Computed values

Q: What does GGA-PBEsol give for a nanosheet of NpI3 (neptunium triiodide)?
A: The magnetic moment is 1.0 μB per atom.

Task: estimate the GGA-PBEsol result for IrCo5Ti6 (Immm) (-2% uniaxial deformation along [010]).
Answer: magnetic moment 0.4 μB per atom

Q: What does PBEsol+SOC give for MnRb2H4 (I4/mmm) (remark: not the ground state)?
A: The magnetic moment is 0.6 μB per atom.

Q: What does r2SCAN+D3(BJ) give for FeCl2F6 (R-3) (under 4.5 GPa pressure)?
A: The magnetic moment is 0.2 μB per atom.

Q: What does r²SCAN give for Ru2FeAl (Fm-3m) (+1.6% biaxial strain in the (110) plane) (remark: not the ground state)?
A: The magnetic moment is 0.8 μB per atom.

Q: What does r²SCAN give for UPd5Al2 (I4/mmm) (+2.25% biaxial strain in the (110) plane, other dimensions held)?
A: The magnetic moment is 0.3 μB per atom.

Task: estimate the HISS result for Co4W (I4/m).
Answer: magnetic moment 1.2 μB per atom

Q: What does GGA-PBEsol give for GaFeV2N (P4/mmm)?
A: The magnetic moment is 0.3 μB per atom.

Task: estimate the WC result for GdInSe2 (R-3m).
Answer: magnetic moment 1.7 μB per atom

Task: estimate the PBEsol+SOC result for Co5Si6 (Immm).
Answer: magnetic moment 0.2 μB per atom

Task: estimate the GAM result for Ir2Fe (Fmmm).
Answer: magnetic moment 0.0 μB per atom

Q: What does MS-B86bl give for Fe2Pd3Pt2Ni (Amm2)?
A: The magnetic moment is 1.0 μB per atom.

Q: What does mTASK give for Ba2NiAs2 (I4/mmm)?
A: The magnetic moment is 0.4 μB per atom.

Task: estimate the TM result for Ni12In2AlGa (I4/mmm).
Answer: magnetic moment 0.2 μB per atom

Task: estimate the GGA-PBEsol result for ZnCo5Fe2 (I4/mmm).
Answer: magnetic moment 1.7 μB per atom

Q: What does DFT-LDA give for Co3NiB2 (Fmm2)?
A: The magnetic moment is 0.3 μB per atom.